compound	symmetry	case	theory	remark	result
amorphous SiCN:H dielectric whose H atomic fraction is 21% (represented by Si<sub>46</sub>N<sub>32</sub>C<sub>26</sub>H<sub>28</sub>)	-	one NH3 molecule, at one cell's lowest site, centred 0.46 Å from the nearest atom of the undisturbed glass, closest contact H to N 1.43 Å	PBE0-D3(BJ) on r²SCAN+rVV10 geometries	not checked against measurements; the glass is a bond-switching model; bonds of the glass change; for the intact gas, which may also react with the glass; counted from a lower form of the glass	E<sub>sol</sub> (vs. free gas, < 0 if bound) -1.17 eV
a-SiO<sub>2</sub> with OH:Si = 1:6 (Si<sub>36</sub>O<sub>75</sub>H<sub>6</sub> cell)	-	one CO2 molecule, at one cell's lowest site, centred 2.77 Å from the nearest atom of the undisturbed glass, closest contact O to H 2.69 Å	r²SCAN+rVV10	not checked against measurements; the glass is a bond-switching model	E<sub>sol</sub> (vs. free gas, < 0 if bound) -0.48 eV; zero-point energy correction to the solution energy 0.03 eV
TiSi<sub>2</sub>	Fddd	Mg substituting for Si (MgSi), rich limits set by the pure elements or spontaneous vacancies, ignoring other compounds	PBEsol on r²SCAN geometries	not checked against measurements	solution energy of Mg under Ti-rich conditions, relative to bulk Mg 0.90 eV; solution energy of Mg under Si-rich conditions, relative to bulk Mg 1.90 eV
CuAl<sub>2</sub>	I4/mcm	V_Al–Cl complex, Cl next to 4 Al and 2 Cu, including the vacancy's formation, Cl taken from HCl with release of H2, removed Al referred to the pure element	r2SCAN meta-GGA	not checked against measurements	solution energy without ZPE correction 1.98 eV; zero-point-corrected energy of solution ΔE<sub>sol</sub> 1.97 eV
Sb interstitial in a-Al<sub>2</sub>O<sub>3</sub>	-	charge +2, Fermi level at mid-gap, mean over cells' lowest sites	r2SCAN meta-GGA	not checked against measurements; a learned potential made the glass	solution energy referenced to bulk Sb 3.39 eV; solution energy (atomic Sb reference) 0.85 eV
Mo	Im-3m	B interstitial defect (B<sub>i</sub>), most stable site, B next to 6 Mo, B taken from B2H6 with release of H2	PBEsol on rescaled r²SCAN geometries	the same calculation in r2SCAN missed its lab check on heats of solution	solution energy without ZPE correction 1.72 eV; impurity solution energy after r2SCAN zero-point correction 1.42 eV
Ru interstitial in a-Ta<sub>39</sub>Al<sub>14</sub>N<sub>47</sub>	-	relaxed from the largest voids, mean over sites	r2SCAN meta-GGA	not checked against measurements; a learned potential made the glass	solution energy referenced to bulk Ru 1.59 eV
Cu interstitial in a-Sc<sub>2</sub>O<sub>3</sub>	-	charge +2, Fermi level at mid-gap, mean over cells' lowest sites	r²SCAN+rVV10 on r²SCAN geometries	not checked against measurements; a learned potential made the glass	solution energy referenced to bulk Cu 1.41 eV; solution energy (atomic Cu reference) -2.73 eV
hydrogenated amorphous silicon carbonitride (SiCN:H) with 39% H (modelled as Si36N22C28H54)	-	one HCl molecule, at one cell's lowest site, centred 2.27 Å from the nearest atom of the undisturbed glass, closest contact H to C 2.06 Å	r²SCAN+rVV10	not checked against measurements; the glass is a bond-switching model; for the intact gas, which may also react with the glass	E<sub>sol</sub> (vs. free gas, < 0 if bound) -0.39 eV; zero-point energy correction to the solution energy 0.05 eV
amorphous Si2N2O	-	one H2O molecule, at one cell's lowest site, centred 3.14 Å from the nearest atom of the undisturbed glass, closest contact H to N 2.48 Å	r²SCAN+rVV10	not checked against measurements; a learned potential made the glass; for the intact gas, which may also react with the glass	E<sub>sol</sub> (vs. free gas, < 0 if bound) -0.64 eV; zero-point energy correction to the solution energy 0.05 eV
Co interstitial in a-GeSe<sub>2</sub>	-	charge +2, Fermi level at mid-gap, mean over cells' lowest sites	HSE06 on r²SCAN geometries	not checked against measurements; a learned potential made the glass; the guest binds to a flaw of the glass in some cells	solution energy (atomic Co reference) -3.15 eV
interstitial Ca solute atom in hydrogenated amorphous silicon carbonitride SiCN:H (39% H)	-	charge +2, Fermi level at mid-gap, mean over cells' lowest sites	HSE06 on r²SCAN geometries	not checked against measurements; the glass is a bond-switching model; the glass settled further in some cells	solution energy (atomic Ca reference) -1.75 eV
Mo interstitial in a-Ta<sub>2</sub>O<sub>5</sub>	-	charge +1, Fermi level at mid-gap, mean over cells' lowest sites	HSE06 on r²SCAN geometries	not checked against measurements; a learned potential made the glass	solution energy (atomic Mo reference) -4.23 eV
RuAl	Pm-3m	V_Ru–F complex, F next to 2 Al and 2 Ru, including the vacancy's formation, F taken from HF with release of H2, removed Ru referred to the pure element	r2SCAN meta-GGA	not checked against measurements	solution energy without ZPE correction 2.51 eV; zero-point-corrected energy of solution ΔE<sub>sol</sub> 2.44 eV
Ir interstitial in a-W<sub>50</sub>Si<sub>20</sub>N<sub>30</sub>	-	relaxed from the largest voids, mean over sites	r2SCAN meta-GGA	not checked against measurements; a learned potential made the glass	solution energy referenced to bulk Ir 0.38 eV
Ta<sub>2</sub>N	P-31m	Al substituting for Ta (AlTa)	PBEsol on r²SCAN geometries	not checked against measurements	solution energy of Al relative to bulk Al and bulk Ta 1.37 eV
amorphous ZrSiO4	-	one He atom, at one cell's lowest site, centred 2.53 Å from the nearest atom of the undisturbed glass, closest contact He to O 2.56 Å	r²SCAN+rVV10	not checked against measurements; a learned potential made the glass	E<sub>sol</sub> (vs. free gas, < 0 if bound) 0.03 eV; zero-point energy correction to the solution energy 0.04 eV
organosilicate glass (SiCOH) with two methyl groups to three Si (modelled as Si27C18O45H54)	-	one H2O molecule, at one cell's lowest site, centred 2.23 Å from the nearest atom of the undisturbed glass, closest contact H to O 1.88 Å	rev-vdW-DF2 on r²SCAN+rVV10 geometries	not checked against measurements; the glass is a bond-switching model	E<sub>sol</sub> (vs. free gas, < 0 if bound) -0.43 eV
extra Sb atom in fluorosilicate glass (SiOF) with 7% F	-	charge -1, Fermi level at mid-gap, mean over cells' lowest sites	PBEsol on r²SCAN geometries	not checked against measurements; the glass is a bond-switching model	solution energy referenced to bulk Sb 4.99 eV; solution energy (atomic Sb reference) 1.89 eV
Cu interstitial in a-Ni<sub>55</sub>W<sub>45</sub>	-	relaxed from the largest voids, mean over sites	PBEsol on r²SCAN geometries	not checked against measurements; a learned potential made the glass	solution energy referenced to bulk Cu 0.34 eV; solution energy at the transition state of the lowest-barrier hop (bulk Cu reference) 2.16 eV
Ta<sub>2</sub>C	P-3m1	Cu substituting for Ta (CuTa), rich limits set by the pure elements or spontaneous vacancies, ignoring other compounds	RPBE on r²SCAN geometries	not checked against measurements	solution energy of Cu under Ta-rich conditions, relative to bulk Cu 3.30 eV; solution energy of Cu under C-rich conditions, relative to bulk Cu 2.31 eV
extra Ca atom in amorphous SiOₓ with x = 1.5	-	charge 0, mean over cells' lowest sites	DD-PBE0 on r²SCAN geometries	not checked against measurements; the glass is a bond-switching model; the glass settled further in some cells	solution energy (atomic Ca reference) -1.55 eV
CoSi	P2<sub>1</sub>3	V_Co–F complex, F next to 1 Si, including the vacancy's formation, F taken from HF with release of H2, removed Co referred to the pure element	r²SCAN+rVV10 on rescaled r²SCAN geometries	not checked against measurements	solution energy without ZPE correction 4.00 eV; impurity solution energy after r2SCAN zero-point correction 3.94 eV
hydrogen-free silicon oxycarbide glass with 9 atomic percent carbon (simulated as Si<sub>42</sub>C<sub>10</sub>O<sub>64</sub>)	-	one Ne atom, at one cell's lowest site, centred 3 Å from the nearest atom of the undisturbed glass, closest contact Ne to O 3.01 Å	r²SCAN+rVV10	not checked against measurements; the glass is a bond-switching model	E<sub>sol</sub> (vs. free gas, < 0 if bound) -0.16 eV; zero-point energy correction to the solution energy 0.01 eV